First-principles data

formula & space group & case & functional & result \\
\hline
Ge3 Mg4 Si1 & Amm2, No. 38 & - & DFT-PBEsol & average DOS within approximately ±0.2 eV of the Fermi level 0.366 states/eV per atom \\
intermetallic TaWRu2Co2 & Imm2, No. 44 & - & WC & average DOS within approximately ±0.2 eV of the Fermi level 1.436 states/eV per atom; spin polarization ratio near the Fermi energy -1.56 %; maximum spin magnetic moment on a single atom 0.265 Bohr magnetons \\
nickel indium antimonide Ni2InSb & Pmn21, No. 31 & -2% uniaxial strain parallel to [010] & DFT-PBEsol & average DOS within approximately ±0.2 eV of the Fermi level 0.345 states/eV per atom; strain energy 1.395 meV atom⁻¹; uniaxial normal stress (compression negative) -1.244 GPa \\
chromium platinum sulfide CrPtS4 & P2/m, No. 10 & +1% (100) biaxial strain & rVV10 & average DOS within approximately ±0.2 eV of the Fermi level 0.446 states/eV per atom; spin polarization ratio near the Fermi energy 38.63 %; maximum spin magnetic moment on a single atom 2.387 Bohr magnetons; strain energy 1.708 meV atom⁻¹; mean in-plane normal stress in the tension-positive convention 1.544 GPa \\
C2 Ge1 Mn6 Sn1 & P4/mmm, No. 123 & - & DFT (LDA) & average DOS within approximately ±0.2 eV of the Fermi level 0.747 states/eV per atom; spin polarization ratio near the Fermi energy -40.52 %; maximum spin magnetic moment on a single atom 0.902 Bohr magnetons \\
MnFeCo3Pt3 & P4mm & - & DFT-PBEsol & average DOS within approximately ±0.2 eV of the Fermi level 1.105 states/eV per atom; spin polarization ratio near the Fermi energy -7.47 %; maximum spin magnetic moment on a single atom 2.960 Bohr magnetons \\
monoclinic niobium ditelluride & - & +1.6% (001) biaxial strain & optB86b-vdW & average DOS within approximately ±0.2 eV of the Fermi level 0.436 states/eV per atom \\
ε-Cu3Sn & Pmmn & -2.4% biaxial strain in the (001) plane & DFT-PBEsol & average DOS within approximately ±0.2 eV of the Fermi level 0.262 states/eV per atom; strain energy 8.347 meV atom⁻¹; mean in-plane normal stress in the tension-positive convention -3.942 GPa \\